{"formula": "CoPtSi4", "sg": "P4/mmm", "xc": "SOGGA", "remark": "doubtful: the cell and its end members may not have kept one structure", "formation energy referenced to the Fm-3m phases of CoSi2 and PtSi2 [meV per atom]": -14.24}
{"formula": "Co3PtSi8", "sg": "Pm-3m", "xc": "r2SCAN-L", "remark": "doubtful", "formation energy referenced to the Fm-3m phases of CoSi2 and PtSi2 [meV per atom]": 5.698}